HSE run on Al1 N1, Al-site Sc complexed with Al-site Zr finished: pairing energy (> 0 is attractive) for (Sc_Al-Zr_Al) (q = +1) formed from Sc_Al (q = 0) + Zr_Al (q = +1) = 0.01 eV, pairing energy (> 0 is attractive) for (Sc_Al-Zr_Al) (q = 0) formed from Sc_Al (q = 0) + Zr_Al (q = 0) = 0.26 eV, pairing energy (> 0 is attractive) for (Sc_Al-Zr_Al) (q = -1) formed from Sc_Al (q = 0) + Zr_Al (q = -1) = 0.69 eV
HSE run on Ga1 In1 O4 Zn1 (space group P2/m, #10), Zn-site Li complexed with a vacant In site, alloy in an ordered configuration (remark: Li_Zn–v_In(0) can rearrange into a lower defect; the host may rearrange around Li_Zn–v_In(0); Li_Zn–v_In can rearrange into a lower defect; the host may rearrange around v_In(0)) finished: pairing energy (> 0 is attractive) for (Li_Zn-Va_In) (q = 0) formed from Li_Zn (q = 0) + Va_In (q = 0) = 0.92 eV